Relaxed structures from a DFT study of an Al vacancy near the interface of Al2O3 on Al0.25Ga0.75N(0001)

They can include metastable forms and reference structures, such as a clean host or a free molecule. Learned potentials proposed many of the starting structures, and made any amorphous part.

A periodic cell (Al70Ga56H4N75O79, charge +3), relaxed in r2SCAN:
284
Lattice="11.4785 0 0 -0.4415 11.47 0 -0.3357 -0.4538 23.5157" pbc="T T T"
N 5.612 3.218 0.022
N 2.539 4.048 0.101
N 10.96 4.811 0.118
N 7.866 5.519 0.072
N 0.809 10.097 0.054
N 0.34 1.689 0.193
N 8.736 2.411 0.153
N 4.73 6.299 0.197
N 6.945 8.601 0.187
N 3.977 9.327 0.232
N 6.587 0.166 0.287
N 1.742 7.116 0.3
N 10.068 7.86 0.348
N 9.153 10.926 0.345
N 3.508 0.928 0.432
Al 5.302 1.505 0.671
Ga 2.115 2.277 0.668
Ga 10.472 3.033 0.741
Ga 7.382 3.751 0.671
Ga 4.34 4.483 0.747
Ga 2.564 10.531 0.715
Ga 1.223 5.292 0.793
Ga 9.588 6.02 0.81
Ga 6.556 6.777 0.773
Al 3.51 7.575 0.84
Al 5.692 9.843 0.844
Ga 10.985 11.339 0.822
Al 8.326 0.727 0.875
Ga 0.365 8.379 0.885
Ga 8.684 9.097 0.903
Al 3.493 0.95 2.52
N 5.277 1.43 2.648
N 2.139 2.212 2.702
N 10.531 2.981 2.711
N 7.424 3.749 2.687
N 4.327 4.496 2.721
N 6.536 6.812 2.737
N 3.414 7.567 2.73
N 5.685 9.907 2.734
N 2.595 10.646 2.729
N 8.284 0.685 2.764
N 1.251 5.326 2.763
N 9.638 6.04 2.777
N 8.748 9.1 2.828
N -0.469 11.367 2.805
N 0.429 8.37 2.862
Al 6.54 0.182 3.31
Ga 0.378 1.715 3.336
Ga 8.747 2.487 3.334
Ga 5.664 3.221 3.286
Ga 2.562 3.997 3.314
Ga 7.852 5.527 3.342
Ga 4.766 6.295 3.339
Ga 10.963 4.763 3.371
Al 1.706 7.065 3.373
Ga 10.095 7.83 3.393
Ga 6.968 8.589 3.398
Ga 3.903 9.371 3.376
Ga 9.2 10.889 3.381
Ga 0.916 10.165 3.456
N 6.559 0.154 5.222
N 0.292 1.719 5.319
N 8.771 2.47 5.308
N 5.644 3.223 5.26
N 2.552 3.978 5.287
N 10.93 4.705 5.346
N 7.824 5.559 5.305
N 4.801 6.288 5.303
N 1.669 7.04 5.28
N 3.909 9.307 5.279
N 10.075 7.863 5.354
N 7.013 8.565 5.356
N 9.232 10.824 5.351
N 1.055 10.175 5.608
Ga 8.343 0.665 5.927
Ga 7.445 3.772 5.915
Ga 4.325 4.516 5.902
Ga 9.609 6.038 5.926
Al 6.528 6.812 5.9
Ga 3.441 7.577 5.902
Al 8.743 9.075 5.946
Ga 5.617 9.842 5.904
Ga 11.361 -0.032 6.046
Ga 5.513 1.501 5.976
Al 10.45 2.984 5.959
Ga 1.201 5.293 5.963
Ga 0.367 8.268 6.021
Ga 1.843 2.437 6.07
N 2.192 10.699 6.197
N 2.346 10.547 7.581
N 5.117 1.421 7.811
N 4.244 4.482 7.83
N 6.508 6.798 7.788
N 8.725 9.087 7.838
N 5.54 9.873 7.845
N 8.253 0.694 7.876
N 2.014 2.226 7.938
N 10.472 2.889 7.862
N 7.407 3.68 7.861
N 1.229 5.204 7.928
N 9.585 5.987 7.864
N 3.39 7.596 7.853
N 0.292 8.251 7.934
N -0.107 -0.055 7.96
Ga 4.742 6.294 8.419
Ga 6.93 8.601 8.444
Al 3.831 9.326 8.401
Ga 6.484 0.155 8.516
Ga 3.356 0.92 8.453
Al 8.717 2.436 8.482
Ga 5.602 3.251 8.459
Al 2.561 3.99 8.523
Ga 10.876 4.711 8.532
Ga 7.808 5.513 8.481
Ga 1.657 7.022 8.545
Ga 9.994 7.753 8.547
Ga 9.131 10.861 8.543
Al 0.267 1.677 8.609
Ga 0.662 10.019 8.579
N 4.737 6.271 10.328
N 3.793 9.423 10.287
N 6.42 0.2 10.443
N 3.328 0.863 10.4
N 8.749 2.447 10.356
N 5.574 3.256 10.369
N 2.631 3.965 10.404
N 7.78 5.523 10.42
N 6.894 8.692 10.367
N 0.27 1.671 10.517
N 10.849 4.684 10.489
N 1.664 7.014 10.495
N 10.019 7.745 10.475
N 0.805 10.03 10.496
N 9.172 10.873 10.469
Ga 7.381 3.704 10.931
Ga 1.207 5.186 10.92
Ga 5.087 1.5 11.02
Al 4.362 4.556 11.005
Ga 6.472 6.855 10.973
Ga 3.464 7.595 10.969
Ga 8.7 9.094 11.032
Al 5.546 9.901 10.967
Ga 8.235 0.674 11.095
Ga 2.055 2.214 11.082
Al 10.424 2.924 11.077
Al 2.512 10.585 11.094
Ga -0.105 -0.197 11.221
Ga 9.506 5.994 11.203
Ga 0.3 8.229 11.174
H 8.212 0.641 12.623
O 7.319 3.348 12.748
O 4.742 4.764 12.747
O 1.162 4.98 12.734
O 6.586 7.351 12.724
O 5.281 9.912 12.696
O 4.699 2.013 12.818
O 3.864 7.485 12.759
O 9.051 8.945 12.836
O 10.383 2.973 12.886
O 2.561 10.786 12.868
O 1.85 2.407 12.982
O 8.982 6.089 13.019
O -0.263 10.705 12.992
O 0.221 7.855 13.051
Al 5.679 3.37 13.631
Al 8.141 7.632 13.576
Al 0.488 3.568 13.689
Al 5.31 8.31 13.694
Al 8.736 2.85 13.777
Al 3.991 6.043 13.795
Al 0.838 6.364 13.804
Al 4.132 10.761 13.828
Al 3.297 2.157 13.984
Al 10.559 9.163 13.976
Al 1.13 11.134 14.183
O 8.701 1.266 14.614
O -0.365 5.326 14.597
O 2.414 6.165 14.654
O 5.566 0.402 14.796
O 4.15 3.518 14.826
Al 9.334 5.693 14.81
O 6.959 8.567 14.756
O 4.225 9.317 14.845
O 5.096 6.788 14.914
O 3.126 0.644 14.957
O 9.612 7.591 14.984
O 0.452 0.789 15.065
O 6.704 2.906 15.076
O 9.032 3.945 15.075
O 0.75 9.623 15.11
O 9.478 10.184 15.129
Al 10.174 0.437 15.266
Al 7.062 1.075 15.435
O 0.877 3.346 15.408
O 7.523 5.85 15.519
Al 8 9.546 15.852
Al 6.512 7.234 16.011
Al 7.501 4.135 16.19
Al 4.539 0.748 16.334
Al -0.108 4.742 16.342
Al 2.366 6.345 16.425
O 7.277 11.017 16.419
Al 4.038 9.019 16.531
Al 0.556 1.93 16.552
Al 4.356 3.863 16.568
O 2.53 8.094 16.741
O 10.318 1.285 16.785
O 9.752 5.694 16.826
Al 0.998 9.095 16.765
O 0.742 6.157 16.862
Al 9.656 7.476 16.906
O 6.155 1.341 17.034
O 7.993 8.165 16.979
O 3.818 2.26 17.092
O 5.93 4.415 17.224
O 5.316 7.951 17.221
O 3.265 5.096 17.295
O 10.816 8.78 17.298
O 3.964 10.654 17.277
O -0.192 3.415 17.562
O 8.491 3.705 17.678
Al 7.171 0.302 17.938
O 1.54 1.327 17.986
Al 9.612 2.386 17.959
O 1.589 9.807 18.353
Al 9.081 5.252 18.559
O 8.489 1.115 18.668
Al 3.239 2.233 18.748
O 9.738 7.131 18.874
Al 5.086 7.581 18.942
Al 5.891 4.54 19.044
Al 10.269 9.189 18.971
Al 1.498 -0.097 19.061
O 5.907 10.71 19.088
O 2.109 3.577 19.244
Al 2.935 5.217 19.24
O 8.687 10.024 19.217
Al 4.106 10.555 19.151
O -0.632 10.911 19.182
Al 0.272 3.365 19.347
O 4.657 5.919 19.305
O 3.761 8.735 19.288
O 3.426 0.53 19.45
O 1.695 6.559 19.357
O 10.569 2.053 19.484
O 4.771 3.183 19.534
O 10.641 4.846 19.519
Al 1.957 8.362 19.517
Al 9.849 0.386 19.566
O 7.528 5.133 19.571
Al -0.171 6.578 19.698
Al 7.114 9.611 19.727
O 6.511 8.014 19.81
O 0.134 8.439 19.954
O 1.596 -0.332 21.016
O 6.715 1.971 21.224
O 0.541 3.514 21.232
O 3.06 5.033 21.171
O 3.997 10.551 21.215
Al 3.214 0.383 21.327
O 9.311 0.529 21.303
O 2.059 8.596 21.345
Al 5.244 2.858 21.396
O 5.808 4.674 21.417
O 3.41 2.159 21.504
O 8.933 3.769 21.476
Al 7.602 5.056 21.491
O 10.844 6.298 21.473
O 7.244 9.683 21.504
O 8.043 6.847 21.612
O 4.844 7.557 21.599
O 10.037 9.199 21.632
Al 0.474 9.51 21.6
Al 2.241 3.557 21.721
Al 10.593 4.474 21.698
Al 6.646 7.992 21.746
Al 8.341 2.037 21.756
Al 4.485 5.813 21.836
Al 3.691 8.917 21.872
Al 9.651 7.463 22.025
Al 8.762 10.395 22.029
H -0.034 1.195 22.687
H 6.305 -0.326 22.777
H 1.349 6.696 22.795

A periodic cell (Al70Ga56H4N75O79, charge +3), relaxed in r2SCAN:
284
Lattice="11.4785 0 0 -0.4415 11.47 0 -0.3357 -0.4538 23.5157" pbc="T T T"
N 3.474 0.875 0.051
N 5.563 3.17 0.096
N 10.938 4.791 0.118
N 7.824 5.49 0.083
N 0.775 10.08 0.068
N 0.355 1.674 0.23
N 8.715 2.399 0.158
N 2.517 3.988 0.151
N 4.687 6.292 0.234
N 6.896 8.592 0.206
N 6.519 0.161 0.342
N 1.722 7.08 0.318
N 10.019 7.835 0.339
N 3.922 9.333 0.283
N 9.1 10.918 0.336
Al 5.158 1.453 0.733
Ga 2.181 2.169 0.738
Ga 10.466 3.004 0.737
Ga 7.336 3.713 0.678
Ga 2.52 10.611 0.736
Ga 4.31 4.462 0.773
Ga 1.204 5.245 0.804
Ga 9.553 5.987 0.796
Ga 6.523 6.756 0.775
Ga 0.327 8.348 0.843
Ga 10.938 11.326 0.795
Al 8.274 0.721 0.868
Al 3.473 7.58 0.861
Ga 8.646 9.088 0.885
Al 5.646 9.837 0.861
N 5.145 1.371 2.719
N 10.52 2.957 2.71
N 7.387 3.714 2.7
N 6.501 6.791 2.747
N 8.23 0.684 2.757
N 2.168 2.131 2.773
N 4.297 4.499 2.755
N 1.239 5.299 2.78
N 9.596 5.992 2.765
N 3.384 7.602 2.791
N 0.356 8.295 2.81
N 8.694 9.083 2.814
N 5.622 9.899 2.782
N 2.458 10.639 2.754
N 10.921 11.357 2.763
Al 6.509 0.192 3.33
Al 3.438 0.852 3.309
Ga 0.355 1.68 3.34
Ga 8.734 2.476 3.335
Ga 5.625 3.198 3.295
Ga 2.54 3.963 3.344
Ga 7.815 5.491 3.343
Ga 4.737 6.293 3.348
Ga 3.822 9.425 3.3
Ga 10.942 4.737 3.367
Al 1.659 7.048 3.368
Ga 10.024 7.782 3.356
Ga 6.928 8.566 3.377
Ga 0.721 10.084 3.443
Ga 9.13 10.88 3.368
N 6.574 0.203 5.24
N 0.335 1.636 5.317
N 8.802 2.482 5.306
N 5.634 3.231 5.271
N 2.547 3.925 5.314
N 10.938 4.683 5.338
N 7.796 5.549 5.308
N 4.756 6.372 5.32
N 1.638 7.09 5.276
N 10.005 7.817 5.317
N 6.964 8.562 5.343
N 9.164 10.816 5.332
N 3.497 0.568 5.39
N 3.741 9.719 5.411
Ga 8.352 0.7 5.921
Ga 5.332 1.475 5.94
Al 10.52 2.932 5.946
Ga 7.438 3.745 5.91
Ga 4.309 4.52 5.893
Ga 9.604 6.003 5.908
Al 6.519 6.806 5.91
Ga 0.292 8.416 5.861
Al 8.729 9.068 5.912
Ga 5.777 9.93 5.944
Ga -0.491 11.253 5.878
Ga 2.042 2.176 5.997
Ga 1.207 5.253 5.95
Ga 3.366 7.572 5.955
N 3.164 10.808 6.06
N 2.936 10.728 7.348
N 5.221 1.474 7.849
N 4.28 4.505 7.826
N 9.63 5.997 7.849
N 6.543 6.81 7.793
N 0.358 8.329 7.829
N 8.77 9.091 7.809
N -0.025 -0.068 7.864
N 8.312 0.716 7.875
N 2.067 2.234 7.924
N 10.525 2.892 7.853
N 7.462 3.704 7.86
N 1.262 5.24 7.915
N 3.436 7.634 7.859
N 5.649 9.893 7.85
Ga 4.781 6.295 8.424
Al 3.954 9.336 8.416
Ga 6.548 0.211 8.534
Ga 3.455 1.03 8.476
Al 8.771 2.459 8.473
Ga 5.662 3.282 8.456
Al 2.584 3.999 8.49
Ga 10.918 4.713 8.515
Ga 7.853 5.523 8.477
Ga 1.676 7.057 8.512
Ga 10.038 7.759 8.502
Ga 7 8.596 8.46
Ga 9.173 10.88 8.493
Al 0.335 1.679 8.554
Ga 0.521 10.008 8.651
N 8.788 2.466 10.348
N 4.769 6.289 10.328
N 3.85 9.444 10.283
N 3.377 0.88 10.405
N 5.612 3.281 10.372
N 2.662 3.981 10.383
N 7.818 5.54 10.415
N 10.073 7.761 10.438
N 6.942 8.706 10.373
N 9.233 10.879 10.426
N 6.477 0.217 10.464
N 0.309 1.673 10.485
N 10.886 4.697 10.474
N 1.696 7.039 10.463
N 0.849 10.044 10.499
Ga 7.417 3.719 10.934
Ga 1.243 5.202 10.905
Ga 5.138 1.523 11.033
Al 4.39 4.569 11.002
Ga 6.508 6.864 10.979
Ga 3.497 7.611 10.965
Ga 8.755 9.107 11.018
Al 5.601 9.921 10.989
Ga 8.3 0.689 11.081
Ga 2.088 2.233 11.072
Al 10.464 2.934 11.061
Al 2.565 10.608 11.088
Ga -0.074 -0.16 11.232
Ga 9.545 6.007 11.193
Ga 0.338 8.227 11.19
H 8.351 0.63 12.608
O 7.335 3.339 12.745
O 4.758 4.775 12.748
O 1.186 4.997 12.72
O 6.603 7.366 12.724
O 5.301 9.926 12.709
O 4.715 2.024 12.819
O 3.877 7.5 12.755
O 9.083 8.948 12.821
O 10.407 2.976 12.87
O 2.581 10.783 12.86
O 1.865 2.42 12.97
O 9.005 6.104 13.003
O 0.245 7.858 13.05
O -0.238 10.708 12.981
Al 5.689 3.378 13.637
Al 8.16 7.644 13.575
Al 0.501 3.585 13.688
Al 5.325 8.322 13.706
Al 8.756 2.848 13.768
Al 4.005 6.055 13.793
Al 0.855 6.365 13.81
Al 4.139 10.769 13.843
Al 3.306 2.16 13.985
Al 10.573 9.166 13.991
Al 1.138 11.142 14.193
O 8.697 1.269 14.613
O -0.354 5.313 14.576
O 2.431 6.173 14.65
O 5.561 0.418 14.81
O 4.151 3.521 14.828
Al 9.346 5.696 14.805
O 6.973 8.578 14.753
O 3.122 0.642 14.948
O 5.111 6.801 14.905
O 4.238 9.327 14.86
O 9.628 7.598 14.976
O 0.448 0.79 15.066
O 6.705 2.914 15.078
O 9.035 3.949 15.061
O 0.739 9.626 15.112
O 9.475 10.192 15.121
Al 10.17 0.445 15.273
Al 7.059 1.087 15.448
O 0.886 3.345 15.407
O 7.531 5.86 15.505
Al 8.002 9.556 15.861
Al 6.518 7.242 16.014
Al 7.501 4.146 16.181
Al -0.102 4.745 16.339
Al 4.536 0.754 16.36
Al 2.372 6.363 16.422
O 7.274 11.024 16.429
Al 0.557 1.932 16.564
Al 4.339 3.863 16.576
Al 4.037 9.041 16.554
O 2.528 8.111 16.734
O 10.312 1.296 16.785
O 9.756 5.689 16.809
O 0.736 6.183 16.822
Al 0.991 9.102 16.777
Al 9.658 7.47 16.915
O 6.155 1.355 17.044
O 7.995 8.164 16.974
O 3.803 2.26 17.106
O 5.921 4.432 17.207
O 5.313 7.954 17.223
O 3.255 5.107 17.291
O 10.802 8.786 17.303
O 3.955 10.669 17.304
O -0.195 3.423 17.56
O 8.483 3.713 17.672
Al 7.156 0.304 17.953
O 1.523 1.327 18.002
Al 9.604 2.392 17.961
O 1.564 9.804 18.368
Al 9.07 5.251 18.565
O 8.482 1.119 18.669
Al 3.228 2.22 18.778
O 9.719 7.105 18.865
Al 5.057 7.582 18.942
Al 5.874 4.547 19.024
Al 10.269 9.22 18.973
Al 1.514 -0.089 19.108
O 5.891 10.716 19.105
O 2.098 3.587 19.227
Al 2.913 5.218 19.25
O 8.672 10.021 19.232
Al 4.078 10.571 19.222
O -0.64 10.929 19.186
Al 0.273 3.363 19.348
O 4.635 5.918 19.311
O 3.736 8.732 19.286
O 1.667 6.559 19.352
O 3.39 0.528 19.491
O 10.554 2.065 19.488
O 4.773 3.189 19.515
O 10.628 4.837 19.527
Al 1.937 8.363 19.53
Al 9.841 0.398 19.575
O 7.503 5.122 19.577
Al -0.193 6.577 19.708
Al 7.092 9.607 19.735
O 6.476 8.012 19.821
O 0.104 8.435 19.962
O 1.57 -0.35 21.036
O 6.685 1.981 21.247
O 0.533 3.512 21.239
O 3.017 5.039 21.195
O 3.973 10.529 21.22
O 9.284 0.529 21.305
Al 5.2 2.851 21.369
O 2.029 8.573 21.363
Al 3.173 0.374 21.541
O 3.403 2.201 21.465
O 8.908 3.765 21.482
O 5.764 4.665 21.452
Al 7.561 5.039 21.499
O 10.809 6.292 21.477
O 7.21 9.674 21.514
O 7.993 6.834 21.623
O 4.802 7.551 21.63
O 10.003 9.189 21.64
Al 0.45 9.506 21.613
Al 10.573 4.463 21.692
Al 8.314 2.034 21.764
Al 2.224 3.546 21.762
Al 6.601 7.988 21.752
Al 4.444 5.806 21.864
Al 3.651 8.916 21.907
Al 9.606 7.453 22.017
Al 8.729 10.391 22.021
H 0.033 1.2 22.722
H 6.202 -0.311 22.83
H 1.365 6.651 22.81

A periodic cell (Al70Ga56H4N75O79, charge +3), relaxed in r2SCAN:
284
Lattice="11.4785 0 0 -0.4415 11.47 0 -0.3357 -0.4538 23.5157" pbc="T T T"
N 3.495 0.887 0.025
N 5.588 3.151 0.086
N 2.533 3.981 0.134
N 10.948 4.783 0.108
N 7.852 5.479 0.08
N 0.794 10.081 0.07
N 0.366 1.668 0.228
N 8.729 2.391 0.157
N 4.728 6.256 0.19
N 6.952 8.573 0.19
N 6.548 0.167 0.327
N 1.722 7.062 0.28
N 10.059 7.832 0.344
N 3.958 9.312 0.323
N 9.127 10.915 0.346
Al 5.171 1.446 0.737
Ga 2.188 2.17 0.734
Ga 10.477 3.001 0.734
Ga 7.353 3.705 0.679
Ga 2.531 10.645 0.686
Ga 4.33 4.435 0.753
Ga 1.212 5.227 0.79
Ga 9.578 5.987 0.8
Ga 6.553 6.741 0.757
Al 3.482 7.499 0.774
Al 5.733 9.838 0.799
Ga 10.962 11.329 0.823
Al 8.302 0.719 0.878
Ga 0.361 8.352 0.859
Ga 8.694 9.082 0.893
N 5.145 1.35 2.723
N 2.165 2.129 2.746
N 10.515 2.962 2.702
N 7.391 3.711 2.702
N 4.311 4.466 2.734
N 6.529 6.782 2.733
N 3.405 7.515 2.713
N 5.697 9.877 2.738
N 2.561 10.644 2.707
N 8.248 0.67 2.769
N 1.242 5.288 2.761
N 9.62 6.015 2.772
N 0.423 8.328 2.834
N 8.744 9.085 2.823
Ga 3.893 9.334 2.835
N 10.982 11.35 2.795
Al 6.513 0.18 3.322
Ga 8.737 2.473 3.34
Ga 5.632 3.166 3.308
Ga 2.545 3.952 3.336
Ga 7.843 5.483 3.347
Ga 4.776 6.242 3.314
Al 1.679 7.025 3.349
Al 3.422 0.865 3.366
Ga 0.355 1.701 3.359
Ga 10.946 4.737 3.365
Ga 10.09 7.803 3.375
Ga 6.986 8.544 3.368
Ga 0.865 10.126 3.437
Ga 9.181 10.885 3.388
N 6.521 0.169 5.228
N 0.27 1.756 5.318
N 8.768 2.486 5.307
N 5.605 3.131 5.28
N 2.534 3.934 5.301
N 10.911 4.715 5.333
N 7.813 5.538 5.31
N 4.816 6.281 5.286
N 1.669 7.026 5.255
N 10.114 7.873 5.336
N 7.035 8.538 5.334
N 3.245 0.67 5.402
N 9.209 10.842 5.352
N 1.044 10.29 5.476
Ga 8.336 0.717 5.934
Ga 5.133 1.344 5.942
Ga 7.392 3.72 5.92
Ga 4.314 4.422 5.897
Ga 9.614 6.042 5.925
Al 6.548 6.786 5.918
Al 8.813 9.087 5.94
Ga -0.079 -0.011 6.005
Ga 2.022 2.173 5.993
Al 10.471 2.984 5.961
Ga 1.184 5.198 5.961
Ga 3.364 7.222 6.007
Ga 0.424 8.357 5.974
Ga 5.985 9.945 6.004
N 2.435 10.708 5.974
N 2.486 10.678 7.561
N 4.252 4.511 7.824
N 6.525 6.815 7.791
N 3.419 7.634 7.827
N 8.737 9.112 7.823
N 5.567 9.883 7.819
N -0.1 -0.012 7.936
N 8.259 0.716 7.878
N 5.13 1.45 7.856
N 2.011 2.266 7.938
N 10.469 2.929 7.865
N 7.416 3.707 7.866
N 1.237 5.25 7.919
N 9.606 6.032 7.859
N 0.34 8.34 7.888
Ga 4.778 6.293 8.443
Al 3.817 9.41 8.355
Ga 6.484 0.232 8.53
Ga 3.35 0.974 8.477
Al 8.727 2.465 8.485
Ga 5.614 3.251 8.454
Al 2.552 3.997 8.502
Ga 10.883 4.737 8.53
Ga 7.837 5.525 8.482
Ga 1.637 7.066 8.542
Ga 10.04 7.804 8.527
Ga 6.967 8.598 8.472
Ga 0.745 10.131 8.512
Ga 9.162 10.899 8.531
Al 0.29 1.723 8.584
N 4.747 6.299 10.335
N 3.813 9.454 10.256
N 3.339 0.9 10.431
N 8.757 2.474 10.358
N 5.584 3.287 10.373
N 2.638 3.998 10.394
N 7.797 5.552 10.419
N 6.908 8.716 10.373
N 6.436 0.221 10.452
N 0.278 1.702 10.508
N 10.861 4.716 10.485
N 1.678 7.051 10.477
N 10.044 7.78 10.456
N 0.834 10.072 10.457
N 9.188 10.898 10.459
Ga 7.389 3.729 10.937
Ga 1.22 5.216 10.914
Ga 5.095 1.53 11.029
Al 4.364 4.576 11.008
Ga 6.488 6.873 10.983
Ga 3.478 7.634 10.963
Ga 8.725 9.124 11.03
Al 5.555 9.928 10.972
Ga 8.255 0.697 11.094
Ga 2.061 2.245 11.081
Al 10.435 2.949 11.074
Al 2.528 10.62 11.088
Ga -0.081 -0.165 11.199
Ga 9.526 6.028 11.198
Ga 0.321 8.281 11.159
H 8.242 0.664 12.622
O 1.167 5.007 12.728
O 6.592 7.375 12.727
O 5.277 9.93 12.698
O 4.713 2.031 12.83
O 7.325 3.373 12.754
O 4.74 4.784 12.752
O 3.865 7.508 12.754
O 9.059 8.961 12.832
O 10.391 2.996 12.883
O 2.566 10.785 12.867
O 1.859 2.436 12.986
O 8.992 6.113 13.011
O 0.23 7.878 13.035
O -0.25 10.715 12.974
Al 5.683 3.39 13.64
Al 8.148 7.652 13.58
Al 0.497 3.589 13.69
Al 5.312 8.331 13.7
Al 8.743 2.864 13.776
Al 3.988 6.066 13.795
Al 0.841 6.388 13.8
Al 4.128 10.78 13.84
Al 3.304 2.17 13.989
Al 10.567 9.182 13.972
Al 1.133 11.143 14.18
O 8.702 1.281 14.62
O -0.357 5.345 14.597
O 2.414 6.186 14.655
O 5.567 0.414 14.811
O 4.151 3.531 14.836
Al 9.341 5.708 14.806
O 6.963 8.584 14.759
O 5.1 6.809 14.907
O 4.23 9.334 14.857
O 3.13 0.649 14.951
O 9.615 7.605 14.984
O 0.453 0.797 15.065
O 6.708 2.919 15.081
O 9.038 3.962 15.072
O 0.744 9.634 15.113
O 9.478 10.197 15.124
Al 10.175 0.45 15.269
Al 7.063 1.09 15.446
O 0.873 3.354 15.412
O 7.527 5.865 15.513
Al 8.004 9.56 15.859
Al 6.512 7.246 16.011
Al 7.506 4.149 16.186
Al -0.107 4.745 16.344
Al 4.54 0.755 16.354
Al 2.365 6.36 16.429
O 7.278 11.028 16.429
Al 4.035 9.039 16.546
Al 0.559 1.931 16.563
Al 4.349 3.866 16.58
O 2.526 8.108 16.741
O 10.319 1.286 16.792
O 9.752 5.7 16.828
Al 0.997 9.114 16.776
O 0.745 6.154 16.877
Al 9.655 7.482 16.912
O 6.158 1.356 17.045
O 7.993 8.175 16.983
O 3.809 2.263 17.107
O 5.93 4.435 17.216
O 5.311 7.954 17.226
O 3.275 5.12 17.301
O 10.815 8.784 17.307
O 3.962 10.666 17.303
O -0.199 3.417 17.564
O 8.489 3.709 17.677
Al 7.162 0.307 17.951
O 1.531 1.327 18.008
Al 9.61 2.387 17.964
O 1.582 9.805 18.373
Al 9.083 5.251 18.563
O 8.488 1.114 18.676
Al 3.239 2.217 18.777
O 9.738 7.123 18.882
Al 5.072 7.582 18.942
Al 5.893 4.542 19.03
Al 10.278 9.203 18.98
Al 1.521 -0.092 19.108
O 5.902 10.713 19.104
O 2.11 3.587 19.224
Al 2.923 5.218 19.242
O 8.687 10.018 19.238
Al 4.091 10.569 19.209
O -0.627 10.917 19.193
Al 0.283 3.355 19.343
O 4.653 5.919 19.34
O 3.753 8.731 19.305
O 1.69 6.564 19.367
O 3.407 0.524 19.494
O 10.564 2.058 19.491
O 4.792 3.182 19.512
O 10.639 4.836 19.531
Al 1.954 8.365 19.536
Al 9.853 0.389 19.572
O 7.523 5.127 19.576
Al -0.171 6.575 19.702
Al 7.106 9.609 19.733
O 6.494 8.01 19.821
O 0.129 8.438 19.973
O 1.588 -0.353 21.036
O 6.703 1.953 21.241
O 0.548 3.503 21.233
O 3.033 5.033 21.185
O 3.996 10.529 21.233
O 9.305 0.521 21.309
Al 5.223 2.832 21.359
O 5.8 4.643 21.435
O 2.052 8.573 21.382
Al 3.192 0.378 21.525
O 3.422 2.201 21.453
O 8.925 3.751 21.475
Al 7.591 5.029 21.492
O 10.841 6.286 21.477
O 7.232 9.669 21.515
O 8.029 6.822 21.619
O 4.832 7.551 21.642
O 10.023 9.184 21.647
Al 0.464 9.506 21.609
Al 2.24 3.541 21.747
Al 10.589 4.456 21.678
Al 6.64 7.976 21.738
Al 8.331 2.021 21.76
Al 4.48 5.791 21.813
Al 3.68 8.913 21.901
Al 9.639 7.445 22.018
Al 8.752 10.386 22.027
H 0.032 1.183 22.72
H 6.235 -0.267 22.814
H 1.314 6.631 22.775
